1. ClSV (space group #12), 2D sheet, 1-layer: PBEsol+SOC conduction band minimum below the vacuum level 5.03 eV
2. Ta3TeI7 (space group P63mc), sheet, 2 layers: rVV10 (remark: doubtful) conduction band minimum below the vacuum level 5.16 eV
3. IrKS2, (11-20)-oriented film, ~11 Å thick, indexed on the ordered crystal's axes, outermost K replaced by Rb: DFT-r2SCAN conduction band minimum below the vacuum level 2.36 eV
4. As2Hg (space group #164), (11-20) slab, 9.2 Å slab: DFT-r2SCAN conduction band minimum below the vacuum level 4.02 eV
5. KHfO3 (space group C2/c), (001) surface, 8.3 Å film: HSE12s conduction band minimum below the vacuum level 1.92 eV
6. AgCl6Rb2Rh (space group #225), (110) slab, 7.0 Å slab: DFT-PBEsol conduction band minimum below the vacuum level 5.27 eV
7. hexagonal BiK3 (space group #194), (0001) slab, 16.3 Å slab: DFT-PBEsol conduction band minimum below the vacuum level 2.17 eV
8. BaCd2Ge2Li2 (space group #166), (10-11) slab, 7.8 Å slab: DFT-r2SCAN conduction band minimum below the vacuum level 3.19 eV